Relaxed structures from a DFT study of a Ga vacancy near the interface of SiO2 on GaN(1-100)

They can include metastable forms and reference structures, such as a clean host or a free molecule. Learned potentials proposed many of the starting structures, and made any amorphous part.

A periodic cell (Ga79H4N80O70Si35, charge -1, net moment 2 μB), relaxed in r2SCAN:
268
Lattice="12.7344 0 0 0 10.3688 0 -0.7418 0.9081 25.2844" pbc="T T T"
N 10.887 4.718 0.39
Ga 10.932 2.724 0.588
N 1.419 4.755 0.633
N 4.581 4.837 0.621
Ga 10.935 7.953 0.644
Ga 1.396 8.059 0.606
N 10.851 9.898 0.63
N 1.486 10.034 0.583
Ga 1.396 2.788 0.656
N 7.72 4.611 0.691
Ga 7.748 8.015 0.704
Ga 4.599 2.872 0.786
Ga 4.555 8.063 0.81
N 4.633 10.014 0.831
Ga 7.75 2.692 0.945
N 7.705 9.98 0.908
N 12.531 2.18 1.4
Ga 12.491 5.408 1.403
Ga 12.529 0.303 1.496
Ga 9.352 5.36 1.546
Ga 2.967 5.48 1.583
N 9.351 7.309 1.626
N 12.552 7.378 1.567
Ga 9.364 0.217 1.726
Ga 2.987 0.288 1.687
N 2.993 2.237 1.667
N 9.412 2.158 1.719
Ga 6.176 5.421 1.651
N 2.925 7.42 1.671
N 6.163 7.365 1.689
Ga 6.158 0.269 1.84
N 6.117 2.208 1.825
N 12.514 5.013 3.315
N 2.98 4.814 3.427
N 9.347 4.768 3.413
Ga 12.527 7.998 3.413
N 12.525 9.96 3.362
Ga 9.444 2.806 3.523
Ga 2.968 2.866 3.466
N 6.155 4.8 3.492
Ga 2.944 8.024 3.498
Ga 6.166 8 3.525
Ga 9.359 7.971 3.465
N 9.36 9.917 3.523
N 2.967 9.976 3.494
Ga 6.158 2.849 3.601
N 6.153 9.948 3.615
Ga 1.373 5.42 4.343
Ga 1.326 0.23 4.352
Ga 4.536 0.25 4.449
Ga 7.788 0.237 4.446
Ga 10.977 0.273 4.377
N 7.768 2.191 4.441
Ga 4.554 5.441 4.396
Ga 7.776 5.412 4.385
Ga 10.931 5.386 4.355
N 1.363 7.38 4.418
N 4.543 7.386 4.426
N 7.767 7.359 4.423
N 10.957 7.355 4.396
N 1.537 2.132 4.498
N 10.871 2.139 4.513
N 4.538 2.204 4.452
Ga 1.338 2.845 6.249
Ga 10.932 2.814 6.234
N 1.36 4.793 6.2
N 4.556 4.794 6.24
N 7.761 4.78 6.234
N 10.934 4.783 6.216
Ga 1.367 8.015 6.25
Ga 10.955 8.005 6.23
N 10.954 9.945 6.234
N 1.362 9.964 6.217
Ga 4.547 2.838 6.266
Ga 7.776 2.82 6.261
Ga 4.545 8.019 6.263
Ga 7.762 8.011 6.253
N 4.542 9.97 6.274
N 7.762 9.961 6.277
Ga 2.951 5.432 7.138
Ga 6.166 5.424 7.145
Ga 12.509 5.425 7.147
N 2.951 2.198 7.164
N 6.158 2.196 7.166
N 9.337 2.192 7.228
N 12.513 2.188 7.186
Ga 9.354 5.415 7.155
N -0.198 7.373 7.213
N 2.953 7.383 7.207
N 6.147 7.377 7.169
N 9.363 7.367 7.163
Ga 2.939 10.611 7.154
Ga 6.152 10.609 7.153
Ga 9.371 10.61 7.151
Ga 12.521 10.601 7.154
Ga -0.233 2.833 8.993
Ga 2.957 2.837 8.976
Ga 6.164 2.839 8.989
Ga 9.332 2.833 9.036
N -0.224 4.792 9
N 2.951 4.796 8.978
N 6.167 4.794 8.995
N 9.348 4.785 9.009
Ga 6.141 8.017 9.001
Ga 9.368 8.017 8.983
N -0.208 9.964 9.001
N 2.952 9.971 8.993
N 6.142 9.967 8.986
N 9.35 9.97 8.997
Ga -0.184 8.017 9.055
Ga 2.953 8.026 9.055
N 1.367 2.178 9.874
N 4.564 2.186 9.873
Ga 4.556 5.441 9.874
Ga 7.764 5.408 9.936
Ga 1.365 5.455 9.909
N 7.761 7.36 9.865
Ga 1.375 10.582 9.936
Ga 4.547 10.594 9.904
Ga 7.736 10.625 9.873
Ga 10.941 10.609 9.911
N 7.728 2.211 9.972
N 10.926 2.199 9.961
Ga 10.926 5.413 9.952
N 4.547 7.391 9.984
N 10.95 7.367 9.957
N 1.399 7.399 10.086
Ga 1.373 2.871 11.643
Ga 7.77 8.036 11.645
Ga 4.548 2.847 11.665
N 1.356 4.835 11.725
N 4.558 4.805 11.683
N 4.527 9.961 11.731
N 7.717 9.981 11.679
N 10.944 9.954 11.734
Ga 7.706 2.835 11.821
Ga 10.934 2.849 11.787
N 7.782 4.778 11.805
N 10.903 4.797 11.811
Ga 4.571 8.026 11.844
Ga 10.953 8.007 11.772
N 1.383 9.934 11.767
Ga 1.407 8.014 12.012
N 2.947 2.23 12.529
N -0.167 2.148 12.622
N 6.247 7.337 12.617
Ga 9.32 10.585 12.597
N 6.082 2.142 12.731
N 9.331 2.15 12.658
Ga 2.979 5.415 12.656
Ga 6.143 5.38 12.655
N 9.317 7.423 12.656
Ga -0.206 10.547 12.697
Ga 6.129 10.548 12.667
Ga 2.957 10.616 12.722
Ga -0.219 5.37 12.755
Ga 9.339 5.442 12.81
N -0.246 7.324 12.913
N 3.099 7.37 13.116
H 9.358 2.421 13.643
Si 2.89 2.866 14.169
O 5.985 4.413 14.191
O 2.88 4.454 14.162
O 6.092 9.542 14.197
O 9.16 9.778 14.198
H 2.884 10.289 14.2
Si 0.032 2.763 14.25
Si 5.75 2.84 14.332
O -0.194 4.345 14.264
Si 6.371 7.969 14.261
Si 9.216 8.182 14.26
O -0.229 9.619 14.279
Si 12.148 8.077 14.516
O 9.469 5.035 14.59
O 1.503 2.304 14.793
O 4.267 2.36 14.835
Si 3.63 7.48 14.89
O 7.828 7.602 14.899
O 5.21 7.082 14.959
O 10.603 7.756 14.95
O 11.642 1.927 15.059
O 6.671 2.151 15.432
O 3.679 8.918 15.686
O 0.166 7.381 15.758
O 2.851 6.448 15.857
Si 9.363 4.719 16.162
O 7.902 4.141 16.511
Si 11.369 2.301 16.604
O 10.389 3.553 16.615
Si 7.275 2.704 16.819
O 8.262 1.485 17.128
O 9.611 5.892 17.244
O 0.045 2.722 17.258
Si 3.899 9.172 17.289
O 10.784 1.042 17.427
Si 0.099 7.598 17.376
Si 2.787 6.423 17.488
O 0.405 9.178 17.563
O 2.801 10.308 17.661
O 1.244 6.598 17.944
O 3.633 7.718 17.972
O 5.294 9.636 17.997
O 6.303 2.949 18.067
Si 9.36 1.087 18.201
O 3.421 5.104 18.169
O 11.48 7.308 18.188
Si 1.439 9.997 18.483
Si 10.119 6.552 18.625
Si 0.432 2.513 18.812
O 9.018 10.034 18.804
O 0.813 0.973 19.073
O 1.643 3.475 19.126
O 8.938 7.523 19.139
O 9.397 2.252 19.327
Si 3.109 4.023 19.348
O 4.149 2.798 19.364
Si 5.736 2.559 19.52
Si 5.628 9.848 19.601
O 11.937 2.95 19.74
O 1.826 9.002 19.669
O 6.045 1.019 19.845
Si 8.552 8.91 19.849
O 10.437 5.608 19.924
O 6.936 8.981 20.049
Si 10.59 2.4 20.422
O 4.302 9.557 20.508
O 6.378 3.428 20.731
O 3.152 4.657 20.821
Si 2.909 8.76 20.825
O 10.896 0.908 20.925
O 3.308 7.215 20.866
O 8.165 5.33 21.142
O 5.485 5.836 21.22
O 9.422 9.107 21.215
Si 9.768 5.09 21.322
O 10.095 3.507 21.479
Si 6.692 4.793 21.541
Si 3.886 5.889 21.526
O 12.058 8.991 21.771
Si 10.717 9.921 21.794
O 2.06 9.115 22.138
O 10.354 5.786 22.691
Si 0.584 9.288 22.793
O 3.473 5.818 23.097
O 0.34 10.879 23.099
O 6.7 4.668 23.159
O 10.537 10.459 23.293
O 8.2 11.013 23.814
O 2.664 11.206 23.826
O 8.264 6.6 23.91
O 5.438 11.051 23.884
Si 9.87 6.481 24.093
O 5.631 6.81 24.109
Si 1.139 1.286 24.247
Si 6.901 5.846 24.249
O 0.546 8.427 24.152
Si 9.727 1.048 24.28
O 9.991 2.623 24.322
O 0.921 2.862 24.319
O 10.417 7.951 24.346
Si 4.042 6.63 24.368
Si 6.865 1.158 24.549
Si 4.045 1.285 24.499
O 4.082 2.882 24.528
O 3.489 8.113 24.518
H 7.038 8.709 24.483
O 6.938 2.732 24.663
H 0.728 6.006 24.954

A periodic cell (Ga79H4N80O70Si35, charge +1), relaxed in r2SCAN:
268
Lattice="12.7344 0 0 0 10.3688 0 -0.7418 0.9081 25.2844" pbc="T T T"
N 10.915 4.611 0.439
Ga 10.986 2.622 0.538
N 4.552 4.82 0.642
Ga 1.374 7.986 0.603
N 10.862 9.843 0.616
N 1.463 9.988 0.569
Ga 1.284 2.663 0.672
N 1.357 4.633 0.722
N 7.718 4.58 0.723
Ga 10.949 7.879 0.66
Ga 7.739 7.995 0.695
Ga 4.556 2.865 0.812
Ga 4.545 8.038 0.811
N 4.614 9.996 0.838
N 7.708 9.968 0.915
Ga 7.76 2.674 0.969
Ga 12.522 0.321 1.385
Ga 9.343 5.341 1.545
Ga 12.46 5.283 1.533
Ga 2.943 5.453 1.596
N 9.349 7.293 1.633
N 12.545 7.255 1.631
Ga 2.966 0.25 1.684
Ga 9.373 0.178 1.711
N 9.492 2.126 1.724
N 2.898 2.201 1.69
Ga 6.164 5.412 1.655
N 2.904 7.401 1.68
N 6.158 7.359 1.692
Ga 6.147 0.256 1.837
N 6.107 2.197 1.837
N 12.529 10.009 3.282
N 2.949 4.822 3.45
N 9.372 4.787 3.43
Ga 12.532 8.015 3.409
Ga 2.869 2.889 3.476
Ga 9.485 2.856 3.489
N 12.508 4.494 3.523
N 6.151 4.805 3.505
Ga 2.918 8.029 3.507
Ga 6.159 8.012 3.524
Ga 9.371 7.973 3.47
N 2.92 10.013 3.511
N 9.398 9.959 3.534
Ga 6.148 2.858 3.606
N 6.149 9.968 3.619
N 12.52 2.878 3.653
Ga 1.281 0.31 4.331
Ga 11.035 0.283 4.336
Ga 7.791 0.248 4.445
N 4.467 2.229 4.434
N 7.852 2.214 4.418
N 1.061 2.38 4.367
N 11.26 2.361 4.385
Ga 1.357 5.404 4.407
Ga 7.772 5.438 4.393
Ga 10.943 5.393 4.411
Ga 4.544 5.461 4.405
N 1.331 7.368 4.415
N 4.529 7.41 4.418
N 7.773 7.387 4.415
N 10.981 7.353 4.387
Ga 4.521 0.268 4.452
N 4.552 4.827 6.241
N 7.768 4.817 6.232
Ga 10.961 8.05 6.228
Ga 1.364 8.059 6.247
N 1.349 10.034 6.172
N 10.968 10.024 6.179
Ga 1.312 2.905 6.28
Ga 4.537 2.876 6.261
Ga 7.783 2.864 6.255
Ga 10.989 2.9 6.291
N 1.361 4.841 6.253
N 10.937 4.836 6.258
Ga 4.544 8.05 6.266
Ga 7.759 8.042 6.257
N 4.538 10 6.266
N 7.765 9.993 6.266
Ga 9.372 0.268 7.144
N 2.925 2.23 7.119
N 6.163 2.229 7.129
Ga -0.207 0.272 7.173
Ga 2.938 0.273 7.151
Ga 6.151 0.269 7.151
N 9.382 2.227 7.152
N 12.517 2.224 7.218
Ga 2.961 5.48 7.167
Ga 6.164 5.457 7.152
Ga 9.345 5.468 7.181
Ga 12.516 5.492 7.198
N -0.201 7.439 7.212
N 2.946 7.431 7.197
N 6.147 7.408 7.158
N 9.371 7.419 7.151
Ga -0.226 2.875 9.036
Ga 2.954 2.868 8.968
Ga 6.166 2.87 8.976
Ga 9.348 2.865 9.021
N -0.222 4.831 9.018
N 2.955 4.826 8.982
N 6.17 4.822 8.986
N 9.351 4.815 9.006
Ga 6.142 8.046 9.006
Ga 9.373 8.053 8.993
N -0.206 10 8.995
N 2.946 10.006 8.978
N 6.145 9.997 8.97
N 9.362 10.008 8.975
Ga -0.18 8.056 9.08
Ga 2.952 8.061 9.065
N 4.564 2.213 9.845
N 1.376 2.208 9.873
N 7.741 2.238 9.931
Ga 7.764 5.435 9.944
Ga 1.373 5.489 9.933
Ga 4.562 5.47 9.884
N 7.765 7.389 9.854
Ga 4.548 10.621 9.9
Ga 10.944 10.641 9.923
Ga 7.739 10.651 9.868
N 10.924 2.231 9.958
Ga 10.924 5.446 9.976
N 4.548 7.42 9.975
N 10.949 7.4 9.958
Ga 1.379 10.613 9.95
N 1.401 7.433 10.087
Ga 7.772 8.058 11.647
Ga 1.383 2.897 11.655
Ga 4.553 2.87 11.657
N 4.563 4.827 11.68
N 1.361 4.858 11.733
N 4.529 9.983 11.716
N 7.723 10.004 11.664
N 10.947 9.979 11.732
Ga 7.712 2.859 11.807
Ga 10.936 2.876 11.803
N 7.785 4.8 11.795
N 10.905 4.822 11.818
Ga 10.955 8.029 11.789
N 1.384 9.958 11.767
Ga 4.572 8.049 11.85
Ga 1.411 8.039 12.038
N 2.958 2.249 12.521
N -0.161 2.171 12.616
N 9.328 2.172 12.648
N 6.248 7.356 12.607
Ga 9.321 10.608 12.6
N 6.09 2.162 12.706
Ga 2.987 5.437 12.665
Ga 6.147 5.4 12.66
N 9.316 7.442 12.655
Ga -0.204 10.57 12.709
Ga 2.964 10.638 12.725
Ga 6.133 10.569 12.66
Ga -0.215 5.391 12.773
Ga 9.337 5.46 12.823
N -0.246 7.344 12.919
N 3.097 7.391 13.113
H 9.34 2.448 13.633
Si 2.906 2.882 14.169
O 6.004 4.424 14.184
O 2.897 4.469 14.163
O 6.085 9.559 14.181
O 9.154 9.798 14.194
H 2.901 10.294 14.198
Si 0.042 2.775 14.255
Si 5.769 2.852 14.322
O -0.191 4.357 14.27
Si 6.367 7.987 14.258
Si 9.211 8.203 14.265
O -0.223 9.632 14.28
Si 12.146 8.094 14.531
O 9.458 5.023 14.588
O 1.518 2.317 14.783
O 4.286 2.369 14.821
O 5.207 7.091 14.944
Si 3.628 7.494 14.902
O 7.823 7.619 14.895
O 10.598 7.773 14.949
O 11.662 1.917 15.047
O 6.696 2.147 15.404
O 3.683 8.93 15.694
O 0.156 7.39 15.77
O 2.848 6.457 15.859
Si 9.363 4.691 16.162
O 7.904 4.12 16.527
Si 11.373 2.271 16.595
O 10.379 3.511 16.593
Si 7.282 2.675 16.812
O 8.258 1.446 17.115
O 9.641 5.858 17.24
O 0.039 2.704 17.261
Si 3.892 9.175 17.301
O 10.788 1.004 17.405
Si 0.09 7.595 17.393
Si 2.781 6.422 17.494
O 0.394 9.174 17.585
O 2.792 10.306 17.675
O 1.239 6.593 17.949
O 3.624 7.72 17.98
O 5.287 9.638 18.01
O 6.302 2.902 18.058
Si 9.363 1.035 18.176
O 3.416 5.102 18.174
O 11.475 7.3 18.212
Si 1.432 9.995 18.497
Si 10.121 6.52 18.626
Si 0.427 2.506 18.816
O 9.035 9.974 18.772
O 0.812 0.971 19.093
O 1.627 3.482 19.137
O 8.914 7.463 19.135
O 9.396 2.181 19.324
O 4.139 2.777 19.341
Si 3.105 4.007 19.339
Si 5.724 2.538 19.51
Si 5.624 9.835 19.612
O 11.924 2.926 19.747
O 1.816 9.005 19.692
Si 8.544 8.864 19.82
O 6.031 1.005 19.878
O 10.438 5.576 19.935
O 6.936 8.964 20.046
Si 10.584 2.352 20.414
O 4.308 9.522 20.531
O 6.359 3.427 20.72
O 3.18 4.617 20.828
Si 2.91 8.733 20.826
O 3.286 7.181 20.862
O 10.907 0.873 20.957
O 8.167 5.312 21.177
O 5.494 5.846 21.244
O 9.425 9.053 21.188
Si 9.766 5.038 21.316
O 10.069 3.452 21.475
Si 6.684 4.779 21.538
Si 3.888 5.867 21.517
O 12.061 8.919 21.759
Si 10.72 9.854 21.76
O 2.069 9.063 22.163
O 10.363 5.701 22.715
Si 0.581 9.216 22.778
O 3.486 5.793 23.101
O 0.321 10.81 23.092
O 6.685 4.647 23.169
O 10.523 10.333 23.291
O 8.197 10.994 23.809
O 2.651 11.212 23.823
O 5.436 11.068 23.905
O 8.291 6.544 23.986
Si 9.899 6.398 24.105
Si 9.739 0.961 24.243
Si 1.114 1.231 24.22
O 5.636 6.788 24.174
O 0.529 8.372 24.159
O 10.079 2.533 24.297
O 0.818 2.801 24.33
Si 6.901 5.809 24.263
Si 4.035 6.606 24.368
O 10.468 7.849 24.399
Si 4.031 1.281 24.506
O 3.478 8.088 24.529
H 7.055 8.702 24.473
Si 6.872 1.153 24.551
O 4.058 2.876 24.566
O 6.998 2.724 24.689
H 0.59 5.873 25.036

A periodic cell (Ga79H4N80O70Si35, charge +2, net moment 1 μB), relaxed in r2SCAN:
268
Lattice="12.7344 0 0 0 10.3688 0 -0.7418 0.9081 25.2844" pbc="T T T"
N 10.869 4.706 0.394
Ga 10.831 2.742 0.534
Ga 1.457 2.809 0.649
N 1.403 4.751 0.643
N 4.562 4.836 0.618
Ga 10.912 7.928 0.637
Ga 1.4 8.025 0.585
N 10.835 9.875 0.623
N 1.468 10.009 0.588
N 7.704 4.608 0.694
Ga 7.727 8.014 0.693
Ga 4.594 2.878 0.796
Ga 4.544 8.06 0.806
N 4.614 10.011 0.831
Ga 7.718 2.694 0.937
N 7.689 9.981 0.905
N 12.504 2.099 1.261
Ga 12.472 5.414 1.398
Ga 12.513 0.179 1.475
Ga 9.325 5.365 1.539
Ga 6.159 5.424 1.644
Ga 2.966 5.48 1.592
N 9.333 7.306 1.628
N 12.541 7.372 1.57
Ga 9.342 0.203 1.715
Ga 2.976 0.274 1.69
N 2.981 2.228 1.683
N 9.398 2.151 1.716
N 2.914 7.415 1.677
N 6.151 7.366 1.691
Ga 6.141 0.261 1.838
N 6.105 2.201 1.833
N 12.501 5.002 3.322
N 2.971 4.808 3.435
N 9.338 4.772 3.417
Ga 12.527 7.983 3.417
N 12.521 9.959 3.362
Ga 9.394 2.828 3.5
Ga 2.935 2.856 3.495
N 6.146 4.799 3.494
Ga 2.933 8.023 3.501
Ga 6.152 7.997 3.523
Ga 9.344 7.965 3.461
N 9.35 9.918 3.522
N 2.955 9.975 3.503
Ga 6.144 2.851 3.602
N 6.143 9.946 3.62
Ga 1.369 5.413 4.349
Ga 7.773 0.228 4.444
Ga 10.972 0.217 4.369
Ga 1.329 0.264 4.359
N 7.774 2.186 4.447
Ga 4.544 5.438 4.396
Ga 7.76 5.416 4.385
Ga 10.919 5.401 4.357
N 1.354 7.376 4.427
N 4.533 7.384 4.434
N 7.757 7.36 4.428
N 10.947 7.363 4.4
Ga 4.526 0.249 4.451
N 10.826 2.115 4.52
N 1.46 2.158 4.474
N 4.534 2.202 4.462
Ga 1.345 2.837 6.226
N 1.359 4.792 6.211
N 7.757 4.781 6.242
N 10.933 4.784 6.219
Ga 10.95 8 6.235
N 10.949 9.947 6.237
N 1.355 9.964 6.229
Ga 4.541 2.838 6.268
Ga 7.77 2.825 6.263
Ga 10.946 2.832 6.259
N 4.552 4.793 6.25
Ga 1.362 8.015 6.252
Ga 4.539 8.016 6.263
Ga 7.756 8.007 6.252
N 4.537 9.967 6.287
N 7.759 9.959 6.285
Ga 2.946 5.431 7.138
Ga 6.16 5.423 7.143
Ga 12.514 5.426 7.15
Ga 2.934 10.615 7.148
Ga 6.15 10.609 7.144
N 2.95 2.196 7.181
N 6.158 2.194 7.175
N 9.346 2.19 7.216
N 12.516 2.188 7.193
Ga 9.349 5.417 7.155
N -0.205 7.374 7.224
N 2.947 7.384 7.221
N 6.143 7.375 7.178
N 9.358 7.368 7.173
Ga 9.365 10.606 7.153
Ga 12.517 10.604 7.152
Ga -0.236 2.84 8.993
Ga 2.953 2.845 8.974
Ga 6.169 2.844 8.986
Ga 9.34 2.836 9.03
N -0.222 4.794 9.014
N 2.947 4.8 8.994
N 6.164 4.794 9.008
N 9.35 4.785 9.017
Ga 6.146 8.01 8.997
Ga 9.367 8.013 8.987
N -0.221 9.959 9.016
N 2.949 9.972 9.021
N 6.149 9.962 8.997
N 9.349 9.968 9.01
Ga -0.196 8.009 9.058
Ga 2.945 8.021 9.056
N 1.367 2.18 9.893
N 4.564 2.184 9.893
Ga 4.552 5.444 9.869
Ga 7.766 5.407 9.933
Ga 1.363 5.459 9.918
N 7.756 7.36 9.881
Ga 1.348 10.593 9.901
Ga 4.565 10.604 9.854
Ga 7.744 10.629 9.868
Ga 10.932 10.614 9.925
N 7.733 2.211 9.977
N 10.927 2.2 9.97
Ga 10.927 5.414 9.959
N 4.548 7.397 9.998
N 10.944 7.368 9.975
N 1.393 7.406 10.105
Ga 1.337 2.902 11.646
Ga 4.569 2.884 11.661
N 1.358 4.846 11.749
N 4.55 4.823 11.697
Ga 7.784 8.024 11.651
N 7.712 9.973 11.695
Ga 7.733 2.851 11.815
Ga 10.932 2.856 11.792
N 7.785 4.788 11.819
N 10.909 4.8 11.824
Ga 4.56 7.98 11.842
Ga 10.951 8.001 11.787
N 1.375 9.923 11.811
N 4.548 9.942 11.782
N 10.941 9.954 11.759
Ga 1.385 7.979 12.018
Ga 2.951 10.723 12.374
N 2.947 2.229 12.537
N -0.168 2.153 12.632
Ga 6.167 10.608 12.596
Ga 9.326 10.595 12.618
N 6.088 2.157 12.734
N 9.332 2.154 12.672
Ga 2.971 5.404 12.686
Ga 6.147 5.35 12.66
N 6.246 7.345 12.652
N 9.311 7.429 12.678
Ga -0.237 10.567 12.734
Ga -0.229 5.37 12.79
Ga 9.353 5.443 12.825
N -0.251 7.329 12.938
N 3.098 7.383 13.115
H 9.361 2.43 13.656
Si 2.886 2.844 14.204
O 2.915 4.425 14.19
O 5.937 4.402 14.206
O 9.047 9.781 14.201
Si 0.031 2.75 14.271
O -0.137 4.336 14.286
Si 6.38 7.842 14.3
Si 9.212 8.193 14.274
O 6.057 9.523 14.27
O -0.166 9.628 14.296
Si 5.743 2.826 14.353
Si 12.16 8.097 14.546
O 9.531 5.085 14.597
O 1.509 2.236 14.78
O 4.261 2.263 14.811
Si 3.588 7.515 14.877
O 7.828 7.592 14.938
H 5.325 9.763 14.879
O 5.168 7.086 15.012
O 10.604 7.83 14.963
O 11.631 1.919 15.057
O 6.637 2.101 15.446
O 3.728 9.043 15.562
O 2.763 6.53 15.824
O 0.144 7.393 15.791
Si 9.381 4.715 16.161
O 7.913 4.103 16.393
Si 11.374 2.294 16.615
O 10.408 3.557 16.613
Si 7.297 2.69 16.811
O 8.278 1.467 17.098
O 0.064 2.707 17.237
Si 3.847 9.25 17.248
O 9.566 5.877 17.258
O 10.792 1.033 17.425
Si 0.047 7.626 17.413
Si 2.741 6.468 17.474
O 0.316 9.213 17.587
O 2.7 10.336 17.552
O 3.621 7.774 17.861
O 5.238 9.728 17.936
O 1.22 6.652 17.97
O 6.353 2.993 18.061
O 3.397 5.153 18.121
Si 9.362 1.061 18.193
O 11.428 7.303 18.197
Si 1.386 10.029 18.471
Si 10.076 6.535 18.644
Si 0.429 2.544 18.809
O 9.022 9.994 18.755
O 0.822 1.011 19.097
O 1.626 3.529 19.108
O 8.886 7.493 19.152
O 9.378 2.221 19.321
O 4.146 2.84 19.269
Si 3.103 4.061 19.308
Si 5.727 2.601 19.494
O 1.84 9.019 19.615
Si 5.603 9.895 19.562
O 11.906 2.965 19.704
O 6.029 1.057 19.808
Si 8.522 8.904 19.824
O 10.419 5.59 19.93
O 6.901 9.007 19.981
Si 10.579 2.389 20.408
O 4.281 9.594 20.462
O 6.33 3.458 20.726
O 3.183 4.682 20.783
O 3.309 7.241 20.826
Si 2.899 8.783 20.796
O 10.908 0.901 20.911
O 8.156 5.32 21.157
O 5.494 5.886 21.223
O 9.39 9.118 21.19
Si 9.753 5.065 21.325
O 10.079 3.482 21.477
Si 6.671 4.812 21.541
Si 3.89 5.922 21.501
O 12.038 8.971 21.754
Si 10.7 9.909 21.764
O 2.039 9.129 22.104
O 10.342 5.757 22.699
Si 0.564 9.269 22.771
O 3.465 5.841 23.072
O 0.308 10.856 23.103
O 6.666 4.678 23.163
O 10.517 10.43 23.275
O 2.632 0.861 23.834
O 8.19 11.017 23.813
O 8.251 6.603 23.924
O 5.42 11.065 23.887
Si 9.856 6.471 24.079
O 5.616 6.829 24.134
O 0.541 8.404 24.135
Si 1.1 1.265 24.245
Si 6.88 5.855 24.245
Si 9.722 1.02 24.261
O 10.038 2.595 24.318
O 0.815 2.838 24.34
Si 4.022 6.637 24.355
O 10.426 7.928 24.352
Si 6.851 1.164 24.541
Si 4.023 1.294 24.498
O 4.061 2.891 24.54
O 3.458 8.116 24.521
H 7.042 8.717 24.473
O 6.956 2.737 24.659
H 0.709 6 24.962
